First-principles data

compound; space group; functional; result
LaZr3F15; R3m, No. 160; DFT (r2SCAN); "conduction-band effective mass parallel to the ab plane 18 m_0; me* along c 19 m_0"
Mn3CrTe4; P-3m1; DFT (r2SCAN); "mean Bader charge on manganese atoms 0.99 e; mean Bader charge on chromium atoms 0.95 e; mean Bader charge on tellurium atoms -0.98 e"
C14H16N2S; P-1, No. 2; r2SCAN+rVV10 shifted to the HSE06 gap; "lowest photon energy with direct absorption coefficient α_dir ≥ 1 μm⁻¹ 4.22 eV; computed offset of the absorption onset above the band gap 0.17 eV; lowest photon energy with direct absorption coefficient α_dir ≥ 10 μm⁻¹ 4.67 eV; α_direct at λ = 589 nm 0.00 per μm; ideal solar conversion efficiency of a 0.5 micron thick PV cell without phonon-assisted absorption 0.0 %"
LaRh2SbAs; P4/nmm, No. 129; DFT (r2SCAN); "minimum rhodium–arsenic bond distance d_min 2.46 Å; minimum rhodium–antimony bond distance d_min 2.63 Å; minimum lanthanum–arsenic bond distance d_min 3.25 Å"
Sc2MgSn; P4/mmm, No. 123; DFT (r2SCAN); enthalpy of formation -0.47 eV per atom
Th2NiB10; Pbam, No. 55; DFT (r2SCAN); "volume-normalised absorption cross-section of a small spherical particle in water over 400–700 nm 17 μm²/μm³; volume-normalised absorption cross-section of a small spherical particle in water over 700–1350 nm 8.0 μm²/μm³"
Hg3BeSe4; I-42m, No. 121; r2SCAN+rVV10; "shear modulus μ 18.6 GPa; Young's modulus 50.5 GPa; Poisson's ratio σ 0.36; ρ 7.59 g/cm^3; bulk modulus of elasticity 59.2 GPa; universal elastic anisotropy index 0.80"
cotunnite-type EuCl2; -; r2SCAN+rVV10; "Pugh's ratio B/G 2.41; longitudinal wave speed cL 3.61 km/s; transverse speed of sound 1.87 km/s; Debye velocity 2.09 km/s; Debye temp. 214 K; lower limit of lattice thermal conductivity 0.48 W/(m K)"
Tl4ZrS4; P-1, No. 2; r2SCAN+rVV10; "avg. Bader vol. (Tl) 29.7 Å^3; avg. Bader vol. (Zr) 12.8 Å^3; avg. Bader vol. (S) 26.4 Å^3"
V2Si2O7; Fd-3m; r2SCAN+U; "Pugh's ratio B/G 1.61; longitudinal wave speed cL 10.5 km/s; transverse speed of sound 6.09 km/s; Debye velocity 6.76 km/s; Debye temp. 981 K; lower limit of lattice thermal conductivity 3.0 W/(m K)"
Ra2CdReO6; Fm-3m; DFT (r2SCAN); "magnitude of the spin contribution to the rhenium magnetic moment in the presence of SOC 0.43 Bohr magnetons; total spin mag. moment incl. SO coupling 0.95 μB per formula unit"
Fe2CoNi3; Cmmm, No. 65; DFT (r2SCAN); "plasma frequency 6.54 eV; Fermi-surface rms average of vF 5.99 ×10⁵ m/s; figure of merit ρ0λ 9.26 ×10⁻¹⁶ Ω m²; minimum plasma frequency 6.45 eV; largest principal plasma frequency 6.63 eV; resistivity–mean free path product along the best axis 8.56 ×10⁻¹⁶ Ω m²"
C18H46Cl2N2O2Si2; P-1, No. 2; r2SCAN+rVV10; "C 2p orbital occupancy per atom 3.2; band center ε_2p − E_VBM of occupied C states -3.99 eV; O 2p orbital occupancy per atom 4.8; band center ε_2p − E_VBM of occupied O states -3.12 eV; Cl 3p orbital occupancy per atom 5.7; band center ε_3p − E_VBM of occupied Cl states -0.36 eV"
K2IrTe3O12; C2/m, No. 12; DFT (r2SCAN); net magnetic moment μ 0.00 μ_B/atom
RbKZrO3; C2/c, No. 15; hybrid DFT (HSE06); "computed minimum vertical gap between the valence and conduction bands 4.96 eV; bandgap calculated with spin–orbit coupling (SOC) 4.96 eV"
hexagonal Bi2Ge2Te5; P-3m1; r2SCAN+rVV10; "size of the Ge NMR quadrupolar coupling CQ 1.09 MHz; maximum germanium nuclear quadrupole resonance (NQR) frequency 0.182 MHz"